Computed values

amorphous indium-germanium-antimony-selenium (6 at.% In, 23 at.% Ge, 22 at.% Sb and 49 at.% Se) | r2SCAN+rVV10 (remark: a learned potential made the glass; this method failed its lab check; its conductivities tend to be low) | Allen-Feldman thermal conductivity (100 K): 0.157 W/(m K) | Allen-Feldman thermal conductivity (150 K): 0.167 W/(m K) | Allen-Feldman thermal conductivity (200 K): 0.170 W/(m K) | Allen-Feldman thermal conductivity (250 K): 0.172 W/(m K) | Allen-Feldman thermal conductivity (400 K): 0.175 W/(m K) | Allen-Feldman thermal conductivity (500 K): 0.175 W/(m K)
amorphous Hf45Al26Zr22Ti7 oxide | r2SCAN+rVV10 (remark: a learned potential made the glass; this method failed its lab check; its conductivities tend to be low) | Allen-Feldman thermal conductivity (100 K): 0.411 W/(m K) | Allen-Feldman thermal conductivity (150 K): 0.594 W/(m K) | Allen-Feldman thermal conductivity (200 K): 0.737 W/(m K) | Allen-Feldman thermal conductivity (250 K): 0.843 W/(m K) | Allen-Feldman thermal conductivity (400 K): 1.02 W/(m K) | Allen-Feldman thermal conductivity (500 K): 1.07 W/(m K)
a-Si20.1La12.9Al2.9O64 | r2SCAN+rVV10 (remark: a learned potential made the glass; this method failed its lab check; its conductivities tend to be low) | Allen-Feldman thermal conductivity (100 K): 0.354 W/(m K) | Allen-Feldman thermal conductivity (150 K): 0.470 W/(m K) | Allen-Feldman thermal conductivity (200 K): 0.550 W/(m K) | Allen-Feldman thermal conductivity (250 K): 0.608 W/(m K) | Allen-Feldman thermal conductivity (400 K): 0.708 W/(m K) | Allen-Feldman thermal conductivity (500 K): 0.744 W/(m K)
amorphous gallium-germanium-antimony-tellurium (8 at.% Ga, 12 at.% Ge, 14 at.% Sb and 66 at.% Te) | r2SCAN+rVV10 (remark: a learned potential made the glass; this method failed its lab check; its conductivities tend to be low) | Allen-Feldman thermal conductivity (100 K): 0.136 W/(m K) | Allen-Feldman thermal conductivity (150 K): 0.141 W/(m K) | Allen-Feldman thermal conductivity (200 K): 0.143 W/(m K) | Allen-Feldman thermal conductivity (250 K): 0.144 W/(m K) | Allen-Feldman thermal conductivity (400 K): 0.145 W/(m K) | Allen-Feldman thermal conductivity (500 K): 0.145 W/(m K)
amorphous Zn62Ge30In8 oxide | r2SCAN+rVV10 (remark: a learned potential made the glass; this method failed its lab check; its conductivities tend to be low) | Allen-Feldman thermal conductivity (100 K): 0.424 W/(m K) | Allen-Feldman thermal conductivity (150 K): 0.535 W/(m K) | Allen-Feldman thermal conductivity (200 K): 0.605 W/(m K) | Allen-Feldman thermal conductivity (250 K): 0.651 W/(m K) | Allen-Feldman thermal conductivity (400 K): 0.723 W/(m K) | Allen-Feldman thermal conductivity (500 K): 0.745 W/(m K)
a-La22Nb12.9O65.2 | r2SCAN+rVV10 (remark: a learned potential made the glass; this method failed its lab check; its conductivities tend to be low) | Allen-Feldman thermal conductivity (100 K): 0.388 W/(m K) | Allen-Feldman thermal conductivity (150 K): 0.513 W/(m K) | Allen-Feldman thermal conductivity (200 K): 0.601 W/(m K) | Allen-Feldman thermal conductivity (250 K): 0.663 W/(m K) | Allen-Feldman thermal conductivity (400 K): 0.760 W/(m K) | Allen-Feldman thermal conductivity (500 K): 0.790 W/(m K)
a-Al17.9Y9.6Si7.6Hf4.8O48.7N11.4 | r2SCAN+rVV10 (remark: a learned potential made the glass; this method failed its lab check; its conductivities tend to be low) | Allen-Feldman thermal conductivity (100 K): 0.407 W/(m K) | Allen-Feldman thermal conductivity (150 K): 0.591 W/(m K) | Allen-Feldman thermal conductivity (200 K): 0.727 W/(m K) | Allen-Feldman thermal conductivity (250 K): 0.827 W/(m K) | Allen-Feldman thermal conductivity (400 K): 0.996 W/(m K) | Allen-Feldman thermal conductivity (500 K): 1.05 W/(m K)
amorphous Ge40S60 | r2SCAN+rVV10 (remark: a learned potential made the glass; this method failed its lab check; its conductivities tend to be low) | Allen-Feldman thermal conductivity (600 K): 0.251 W/(m K)
a-Sn21.3Zn18.1O60.6 | r2SCAN+rVV10 (remark: a learned potential made the glass; this method failed its lab check; its conductivities tend to be low) | Allen-Feldman thermal conductivity (100 K): 0.463 W/(m K) | Allen-Feldman thermal conductivity (150 K): 0.610 W/(m K) | Allen-Feldman thermal conductivity (200 K): 0.711 W/(m K) | Allen-Feldman thermal conductivity (250 K): 0.781 W/(m K) | Allen-Feldman thermal conductivity (400 K): 0.889 W/(m K) | Allen-Feldman thermal conductivity (500 K): 0.921 W/(m K)
amorphous H49C40B11 at 1.324 g/cm³ | r2SCAN+rVV10 (remark: a learned potential made the glass; this method failed its lab check; its conductivities tend to be low) | Allen-Feldman thermal conductivity (100 K): 0.266 W/(m K) | Allen-Feldman thermal conductivity (150 K): 0.366 W/(m K) | Allen-Feldman thermal conductivity (200 K): 0.446 W/(m K) | Allen-Feldman thermal conductivity (250 K): 0.510 W/(m K) | Allen-Feldman thermal conductivity (400 K): 0.642 W/(m K) | Allen-Feldman thermal conductivity (500 K): 0.696 W/(m K)
amorphous Hf85Al15 oxynitride with 22% N | r2SCAN+rVV10 (remark: a learned potential made the glass; this method failed its lab check; its conductivities tend to be low) | Allen-Feldman thermal conductivity (100 K): 0.391 W/(m K) | Allen-Feldman thermal conductivity (150 K): 0.541 W/(m K) | Allen-Feldman thermal conductivity (200 K): 0.660 W/(m K) | Allen-Feldman thermal conductivity (250 K): 0.749 W/(m K) | Allen-Feldman thermal conductivity (400 K): 0.898 W/(m K) | Allen-Feldman thermal conductivity (500 K): 0.946 W/(m K)
amorphous germanium-tellurium-selenium (38 at.% Ge, 22 at.% Te and 40 at.% Se) | r2SCAN+rVV10 (remark: a learned potential made the glass; this method failed its lab check; its conductivities tend to be low) | Allen-Feldman thermal conductivity (600 K): 0.150 W/(m K)
amorphous germanium-tellurium-selenium (18 at.% Ge, 44 at.% Te and 38 at.% Se) | r2SCAN+rVV10 (remark: a learned potential made the glass; this method failed its lab check; its conductivities tend to be low) | Allen-Feldman thermal conductivity (100 K): 0.120 W/(m K) | Allen-Feldman thermal conductivity (150 K): 0.125 W/(m K) | Allen-Feldman thermal conductivity (200 K): 0.127 W/(m K) | Allen-Feldman thermal conductivity (250 K): 0.128 W/(m K) | Allen-Feldman thermal conductivity (400 K): 0.129 W/(m K) | Allen-Feldman thermal conductivity (500 K): 0.129 W/(m K)
a-Al28.7Ba14.1O57.2 | r2SCAN+rVV10 (remark: a learned potential made the glass; this method failed its lab check; its conductivities tend to be low) | Allen-Feldman thermal conductivity (100 K): 0.343 W/(m K) | Allen-Feldman thermal conductivity (150 K): 0.477 W/(m K) | Allen-Feldman thermal conductivity (200 K): 0.572 W/(m K) | Allen-Feldman thermal conductivity (250 K): 0.640 W/(m K) | Allen-Feldman thermal conductivity (400 K): 0.753 W/(m K) | Allen-Feldman thermal conductivity (500 K): 0.789 W/(m K)
a-Zn19.5Ga14.8Sn8O57.7 | r2SCAN+rVV10 (remark: a learned potential made the glass; this method failed its lab check; its conductivities tend to be low) | Allen-Feldman thermal conductivity (100 K): 0.481 W/(m K) | Allen-Feldman thermal conductivity (150 K): 0.626 W/(m K) | Allen-Feldman thermal conductivity (200 K): 0.722 W/(m K) | Allen-Feldman thermal conductivity (250 K): 0.788 W/(m K) | Allen-Feldman thermal conductivity (400 K): 0.890 W/(m K) | Allen-Feldman thermal conductivity (500 K): 0.920 W/(m K)
a-Ca20.1O56.1Al18.7Si2.7Mg2.4 | r2SCAN+rVV10 (remark: a learned potential made the glass; this method failed its lab check; its conductivities tend to be low) | Allen-Feldman thermal conductivity (100 K): 0.532 W/(m K) | Allen-Feldman thermal conductivity (150 K): 0.741 W/(m K) | Allen-Feldman thermal conductivity (200 K): 0.877 W/(m K) | Allen-Feldman thermal conductivity (250 K): 0.967 W/(m K) | Allen-Feldman thermal conductivity (400 K): 1.11 W/(m K) | Allen-Feldman thermal conductivity (500 K): 1.15 W/(m K)
amorphous germanium-sulfur (44 at.% Ge and 56 at.% S) | r2SCAN+rVV10 (remark: a learned potential made the glass; this method failed its lab check; its conductivities tend to be low) | Allen-Feldman thermal conductivity (600 K): 0.253 W/(m K)
a-Si36.2Al5.4O14N44.4 | r2SCAN+rVV10 (remark: a learned potential made the glass; this method failed its lab check; its conductivities tend to be low) | Allen-Feldman thermal conductivity (100 K): 0.493 W/(m K) | Allen-Feldman thermal conductivity (150 K): 0.800 W/(m K) | Allen-Feldman thermal conductivity (200 K): 1.04 W/(m K) | Allen-Feldman thermal conductivity (250 K): 1.22 W/(m K) | Allen-Feldman thermal conductivity (400 K): 1.54 W/(m K) | Allen-Feldman thermal conductivity (500 K): 1.65 W/(m K)
amorphous germanium-silicon-tellurium (18 at.% Ge, 12 at.% Si and 70 at.% Te) | r2SCAN+rVV10 (remark: a learned potential made the glass; this method failed its lab check; its conductivities tend to be low) | Allen-Feldman thermal conductivity (600 K): 0.122 W/(m K)
a-Ti24.3Hf9O66.7 | r2SCAN+rVV10 (remark: a learned potential made the glass; this method failed its lab check; its conductivities tend to be low) | Allen-Feldman thermal conductivity (100 K): 0.434 W/(m K) | Allen-Feldman thermal conductivity (150 K): 0.643 W/(m K) | Allen-Feldman thermal conductivity (200 K): 0.803 W/(m K) | Allen-Feldman thermal conductivity (250 K): 0.920 W/(m K) | Allen-Feldman thermal conductivity (400 K): 1.12 W/(m K) | Allen-Feldman thermal conductivity (500 K): 1.18 W/(m K)
non-crystalline In2O3–SnO2–ZnO (20.5 mol% In2O3, 41 mol% SnO2, 38.6 mol% ZnO) | r2SCAN+rVV10 (remark: a learned potential made the glass; this method failed its lab check; its conductivities tend to be low) | Allen-Feldman thermal conductivity (100 K): 0.444 W/(m K) | Allen-Feldman thermal conductivity (150 K): 0.583 W/(m K) | Allen-Feldman thermal conductivity (200 K): 0.679 W/(m K) | Allen-Feldman thermal conductivity (250 K): 0.745 W/(m K) | Allen-Feldman thermal conductivity (400 K): 0.847 W/(m K) | Allen-Feldman thermal conductivity (500 K): 0.877 W/(m K)
a-Al17Hf7.2Zr6.9Si5.1O63.8 | r2SCAN+rVV10 (remark: a learned potential made the glass; this method failed its lab check; its conductivities tend to be low) | Allen-Feldman thermal conductivity (100 K): 0.393 W/(m K) | Allen-Feldman thermal conductivity (150 K): 0.587 W/(m K) | Allen-Feldman thermal conductivity (200 K): 0.736 W/(m K) | Allen-Feldman thermal conductivity (250 K): 0.847 W/(m K) | Allen-Feldman thermal conductivity (400 K): 1.03 W/(m K) | Allen-Feldman thermal conductivity (500 K): 1.09 W/(m K)
amorphous Ge28Sb5Se43Te24 | r2SCAN+rVV10 (remark: a learned potential made the glass; this method failed its lab check; its conductivities tend to be low) | Allen-Feldman thermal conductivity (100 K): 0.127 W/(m K) | Allen-Feldman thermal conductivity (150 K): 0.133 W/(m K) | Allen-Feldman thermal conductivity (200 K): 0.136 W/(m K) | Allen-Feldman thermal conductivity (250 K): 0.137 W/(m K) | Allen-Feldman thermal conductivity (400 K): 0.139 W/(m K) | Allen-Feldman thermal conductivity (500 K): 0.139 W/(m K)
amorphous arsenic-antimony-tellurium-selenium (17 at.% As, 27 at.% Sb, 50 at.% Te and 6 at.% Se) | r2SCAN+rVV10 (remark: a learned potential made the glass; this method failed its lab check; its conductivities tend to be low) | Allen-Feldman thermal conductivity (600 K): 0.158 W/(m K)